First-principles data

| Formula | Theory | Remark | Result |
|---|---|---|---|
| Immm CsO(010) on F-43m InP(111)B | r2SCAN+rVV10 with HSE06 band edges | - | valence band offset ΔEv (positive if lower in InP) 0.14 eV; conduction band offset ΔEc (positive if lower in InP) 1.98 eV |
| PaAs₂(001)/strontium sulfide (100) stack | r2SCAN+rVV10 with HSE06 band edges | this method failed a lab check: a barrier's change between two metals on one substrate | φBn 2.16 eV; φBp 1.26 eV |
| interface of β-Al₀.₇₅In₀.₅Ga₀.₇₅O₃ with β-Al₀.₂₅In₀.₂₅Ga₁.₅O₃ on β-Ga₂O₃(001) | a dielectric-dependent hybrid with spin–orbit coupling | this method failed a lab check: barrier for holes | valence band offset ΔEv (positive if lower in β-Al₀.₂₅In₀.₂₅Ga₁.₅O₃) 0.107 eV |
| W-terminated ditungsten boride (001)/palladium(111) interface | r2SCAN+rVV10 | - | equilibrium interfacial distance d0 2.15 Å |